| Formula | Symmetry | Functional | Mean interatomic distance between selenium and its 3 nearest neighbouring atoms [angstrom] | Mean interatomic distance between tellurium and its 3 nearest neighbouring atoms [angstrom] |
|---|---|---|---|---|
| Sn₄S₂Te₅Se | #6 | PBE+D3(BJ) | 2.800 | 2.974 |